Calculated properties

When Zn4Al3 [#176] is calculated with GGA-PBEsol, the E_form is 0.06 eV/atom.

We ran GGA-PBEsol on a neutral selenium vacancy defect (site 1 of 3) in ordered HfSnS2.5Se1.5 [#6] (24-site supercell, all Δμ = 0 relative to the elemental phases) (remark: doubtful: it includes the strain energy of another functional's geometry) and found that its defect formation enthalpy ΔH_f is 1.19 eV.

When a (001) film of Pb2RuBiO6 (about 8 Å thick (on the ordered crystal's own axes)) is calculated with GGA-PBEsol (remark: not the ground state), the workfunction is 4.17 eV.

When hexagonal tungsten mononitride [#187] is calculated with r²SCAN-L, the DOS near E_F (about ±0.4 eV) is 0.533 states/eV per atom.

When neutral nitrogen at an interstitial site in NiCuAl [#107] (27-atom supercell) is calculated with GGA-PBEsol, the DOS near E_F (about ±0.4 eV) is 0.390 states/eV per atom.

We ran vdW-DF3-opt2 on a neutral Hf interstitial in ScHfCu [I4mm] (27-atom cell, from the pure elements) (remark: doubtful: it includes the strain energy of another functional's geometry) and found that its defect formation enthalpy ΔH_f is 2.36 eV.

We ran r²SCAN on a substitutional cesium impurity at the rubidium site in RbICl [#2] (1-in-10 replacement) and found that its substitution energy E_sub is -0.08 eV.

We ran GGA-PBEsol on a neutral Gd-on-Mn antisite in GdV4Mn3O12 [Im-3] (40-atom cell, from the pure elements) and found that its defect formation enthalpy ΔH_f is -3.66 eV.

We ran r²SCAN+D3(BJ) on a substitutional niobium impurity at the magnesium site in wurtzite magnesium telluride [#186] (1-in-24 replacement) (remark: doubtful: it includes the strain energy of another functional's geometry) and found that its substitution energy E_sub is 3.80 eV.

When a (100)-oriented ordered MgSn0.5Si0.5P2 surface [#82] (t_film = 14.5 Å) is calculated with N12-SX, the theoretical energy band gap is 1.78 eV.

When a (110)-oriented TiMnCoGe surface [#216] (t_film = 8.1 Å) is calculated with WC, the maximum local spin moment is 2.824 Bohr magnetons.

We ran HSE on a (100)-oriented ordered Ga0.2Al0.8P0.2Sb0.8 surface [#44] (t_film = 8.5 Å) and found that its theoretical E_g (direct) is 1.504 eV.